DFT results

When Sc substituting for Zn (ScZn) (site 2 of 2) in 4H-ZnS [P6₃mc] (1 in 16) is calculated with r²SCAN+rVV10 (remark: doubtful: the moment doesn't fit the electron count, so bands are partly filled on this k-mesh), the net magnetic moment of the simulation cell (spin only) is 0.889 μB and the highest spin magnetic moment among all atomic sites is 0.476 μB. We ran RS-DDH on Al₆P₂As₃Sb [P3m1] and found that its computed widest band gap in the vicinity of the Fermi level is 1.165 eV and its computed energy of the lowest unoccupied state relative to the highest occupied state is 1.165 eV. We ran HISS on Fe₂Al(110) surface [I4₁/amd] (7.6 Å film) (remark: doubtful: it includes the strain energy of another functional's geometry) and found that its surface energy γ is 1.94 J m-2. We ran GGA-PBEsol on Ba2Al3GaSe8 [Pm] and found that its aggregate compressional wave velocity VP is 3.469 km/s, its shear sound speed (polycrystalline) is 1.961 km/s and its Debye temperature from elastic constants is 213.3 K. We ran PET-OMAD-S (machine-learned potential) on Zr₃CP [Cmcm] and found that its ΔEf is -1.16 eV atom⁻¹. We ran r²SCAN on Pu₂RuOsB₈ [Amm2] (remark: not the ground state) and found that its ΔEf is -0.62 eV atom⁻¹. When CsVS2 [C2/c] is calculated with GGA-PBEsol, the ΔEf is -1.15 eV atom⁻¹. We ran r²SCAN on Fe substituting for Ir (FeIr) (site 3 of 3) in Zr₂Ir₃Ni₃ [Pmmm] (16.7% Fe) and found that its lattice constant a is 3.849 Å, its b-axis lattice constant is 3.877 Å, its lattice parameter c is 7.638 Å, its average of the 12 shortest interatomic distances from the doping site is 2.740 Å and its change in average atomic volume is -0.319 %.